Formula & Case & Method & Remark & Result \\
\hline
a-InGaZnO (In:Ga:Zn = 3:1:1) & In atom (with a share of the trapped electrons; neighbours O at 2.10, 2.13, 2.21 and 2.22 Å; nearest metal Zn at 3.00 Å; 1.62 Å from the defect) at an O vacancy (charge 0; the missing O was bonded to 2 In and 2 Zn; nearest metals In at 1.6 Å, In at 1.8 Å, Zn at 2.3 Å, Zn at 2.5 Å and Zn at 3.2 Å) & r2SCAN meta-GGA & such values missed their lab check, which had only other elements; a learned potential made the glass; includes a lasting rearrangement of the glass; the sign means little, as η is near 1 & ¹¹⁵In NQCC (C_Q) 91 MHz; η (EFG) 0.98 \\
amorphous In-Ga mixed oxide with a molar In-to-Ga ratio of 3:1 & In atom (bonded to 5 O; to 6 O without the defect; 3.43 Å from the defect) at an O vacancy with one H 3.2 Å away (charge -1; as H on metal; the missing O was bonded to 4 In; the metals nearest to the vacant site are In at 1.8 Å, In at 1.8 Å, In at 2.4 Å, In at 3.8 Å and In at 3.8 Å) & LAK on r²SCAN geometries & such values missed their lab check, which had only other elements; a learned potential made the glass; metals trap two of the electrons, and in HSE06 such forms are almost never as stable as charge +1 & ¹¹⁵In NQCC (C_Q) 302 MHz \\
amorphous In-Zn mixed oxide with a molar In-to-Zn ratio of 5:1 & In atom (bonded to 5 O; 2.88 Å from the defect) at an O vacancy holding two H (charge 0; as two H on metals; the missing O was bonded to 3 In; nearest metals In at 1.8 Å, In at 2.3 Å, In at 2.4 Å, In at 3.1 Å and In at 3.3 Å) & LAK on r²SCAN geometries & such values missed their lab check, which had only other elements; a learned potential made the glass & ¹¹⁵In NQCC (C_Q) -246 MHz \\
amorphous In-Ga-Zn oxide (In:Ga:Zn = 2:3:1) & In atom (bonded to 6 O; 2.58 Å from the defect) at an O vacancy (charge +2; the missing O was bonded to 1 In and 2 Ga; nearest metals Ga at 2.3 Å, Ga at 2.4 Å, In at 2.6 Å, Zn at 2.8 Å and Ga at 3.1 Å) & LAK on r²SCAN geometries & such values missed their lab check, which had only other elements; a learned potential made the glass; includes a lasting rearrangement of the glass & ¹¹⁵In NQCC (C_Q) -284 MHz \\
a-InGaZnO (In:Ga:Zn = 5:1:3) & In atom (bonded to 6 O; 3.67 Å from the defect) at an O vacancy (charge 0; the missing O was bonded to 1 In, 1 Ga and 1 Zn; nearest metals Ga at 1.4 Å, Zn at 1.6 Å, In at 2.1 Å, Zn at 3.3 Å and Zn at 3.4 Å) & HSE06 on r²SCAN geometries & such values missed their lab check, which had only other elements; a learned potential made the glass & ¹¹⁵In NQCC (C_Q) -142 MHz \\
In$_2$O$_3$ in the amorphous state & In atom (bonded to 5 O and 1 H; to 5 O without the defect; 1.90 Å from the defect) at an O vacancy holding one H (charge +1; as H on metal; the missing O was bonded to 4 In; nearest metals In at 1.9 Å, In at 2.2 Å, In at 2.2 Å, In at 2.7 Å and In at 3.4 Å) & HSE06 on r²SCAN geometries & such values missed their lab check, which had only other elements; a learned potential made the glass & ¹¹⁵In NQCC (C_Q) -179 MHz \\
amorphous In-Ga oxide (In:Ga = 2:1) & In atom (bonded to 5 O; to 6 O without the defect; 2.43 Å from the defect) at an O vacancy (charge +2; the missing O was bonded to 4 In; nearest metals In at 2.3 Å, In at 2.4 Å, In at 2.5 Å, In at 2.8 Å and In at 3.0 Å) & r2SCAN meta-GGA & such values missed their lab check, which had only other elements; a learned potential made the glass & ¹¹⁵In NQCC (C_Q) -217 MHz; η (EFG) 0.48 \\
amorphous In-Zn oxide (In:Zn = 1:3) & In atom (bonded to 6 O at 2.12 to 2.37 Å), defect-free, quenched sample 5 & r2SCAN meta-GGA & such values missed their lab check, which had only other elements; a learned potential made the glass & ¹¹⁵In NQCC (C_Q) 133 MHz; η (EFG) 0.61 \\
a-InGaZnO (In:Ga:Zn = 10:1:1) & In atom (bonded to 5 O at 2.05 to 2.27 Å), non-defective cell, melt-quench realization 5 & HSE06 on r²SCAN geometries & such values missed their lab check, which had only other elements; a learned potential made the glass & ¹¹⁵In NQCC (C_Q) -178 MHz \\
amorphous In-Zn mixed oxide with a molar In-to-Zn ratio of 1:2 & In atom (bonded to 6 O at 2.11 to 2.41 Å), non-defective cell, melt-quench realization 4 & HSE06 on r²SCAN geometries & such values missed their lab check, which had only other elements; a learned potential made the glass; the sign means little, as η is near 1 & ¹¹⁵In NQCC (C_Q) 194 MHz \\
amorphous In-Ga-Zn oxide (In:Ga:Zn = 2:1:3) & In atom (bonded to 6 O; 3.96 Å from the defect) at an O vacancy holding one H (charge +1; as H on metal; the missing O was bonded to 1 Ga and 3 Zn; nearest metals Zn at 1.8 Å, Zn at 2.0 Å, Zn at 2.3 Å, Ga at 2.9 Å and Zn at 3.4 Å) & LAK on r²SCAN geometries & such values missed their lab check, which had only other elements; a learned potential made the glass & ¹¹⁵In NQCC (C_Q) 174 MHz \\
amorphous In-Zn mixed oxide with a molar In-to-Zn ratio of 2:1 & In atom (bonded to 6 O; 3.72 Å from the defect) at an O vacancy with one H 3.7 Å away (charge -1; as H on metal; the missing O was bonded to 1 In and 2 Zn; the metals nearest to the vacant site are Zn at 1.7 Å, In at 1.8 Å, Zn at 1.8 Å, Zn at 3.0 Å and In at 3.4 Å) & r2SCAN meta-GGA & such values missed their lab check, which had only other elements; a learned potential made the glass; it may ionize in a larger cell; metals trap two of the electrons, and in HSE06 such forms are almost never as stable as charge +1 & ¹¹⁵In NQCC (C_Q) 188 MHz; η (EFG) 0.43 \\
a-InGaZnO (In:Ga:Zn = 3:2:1) & In atom (bonded to 5 O; 3.21 Å from the defect) at an O vacancy holding one H (charge +1; as H on metal; the missing O was bonded to 3 In; nearest metals In at 2.0 Å, In at 2.5 Å, In at 3.2 Å, In at 3.3 Å and Ga at 3.5 Å) & HSE06 on r²SCAN geometries & such values missed their lab check, which had only other elements; a learned potential made the glass & ¹¹⁵In NQCC (C_Q) 447 MHz \\
a-InGaZnO (In:Ga:Zn = 1:4:1) & In atom (bonded to 5 O; 3.37 Å from the defect) at interstitial H (charge -1; as H on metal; nearest metals In at 1.9 Å, Ga at 1.9 Å, Zn at 2.6 Å, Ga at 2.8 Å and Zn at 3.1 Å) & LAK on r²SCAN geometries & such values missed their lab check, which had only other elements; a learned potential made the glass; usually not the lowest form at this charge; includes a lasting rearrangement of the glass & ¹¹⁵In NQCC (C_Q) -156 MHz \\
amorphous In-Zn oxide (In:Zn = 1:1) & In atom (bonded to 6 O at 2.13 to 2.32 Å), defect-free, quenched sample 7 & HSE06 on r²SCAN geometries & such values missed their lab check, which had only other elements; a learned potential made the glass & ¹¹⁵In NQCC (C_Q) -159 MHz \\
a-InGaZnO (In:Ga:Zn = 5:1:6) & In atom (bonded to 6 O at 2.09 to 2.40 Å), non-defective cell, melt-quench realization 7 & r2SCAN meta-GGA & such values missed their lab check, which had only other elements; a learned potential made the glass & ¹¹⁵In NQCC (C_Q) -113 MHz; η (EFG) 0.44 \\
amorphous InGaZnO4 (cooled at 3 K/ps) & In atom (bonded to 6 O; 3.66 Å from the defect) at interstitial H (charge +1; as a hydroxyl; nearest metals Zn at 2.3 Å, Zn at 2.4 Å, Zn at 2.5 Å, Ga at 2.6 Å and In at 2.9 Å) & HSE06 on r²SCAN geometries & such values missed their lab check, which had only other elements; a learned potential made the glass; includes a lasting rearrangement of the glass & ¹¹⁵In NQCC (C_Q) 124 MHz \\
amorphous In-Ga mixed oxide with a molar In-to-Ga ratio of 1:2 & In atom (bonded to 5 O at 2.09 to 2.18 Å), non-defective cell, melt-quench realization 5 & HSE06 on r²SCAN geometries & such values missed their lab check, which had only other elements; a learned potential made the glass & ¹¹⁵In NQCC (C_Q) 187 MHz \\
amorphous In-Ga-Zn oxide (In:Ga:Zn = 4:1:1) & In atom (bonded to 6 O at 2.09 to 2.26 Å), defect-free, quenched sample 6 & HSE06 on r²SCAN geometries & such values missed their lab check, which had only other elements; a learned potential made the glass; the sign means little, as η is near 1 & ¹¹⁵In NQCC (C_Q) -150 MHz \\
a-InGaZnO (In:Ga:Zn = 1:3:2) & In atom (bonded to 5 O; 3.29 Å from the defect) at interstitial H (charge +1; as a hydroxyl; nearest metals Ga at 2.4 Å, In at 2.5 Å, In at 2.5 Å, Zn at 2.7 Å and Ga at 2.9 Å) & HSE06 on r²SCAN geometries & such values missed their lab check, which had only other elements; a learned potential made the glass & ¹¹⁵In NQCC (C_Q) 273 MHz \\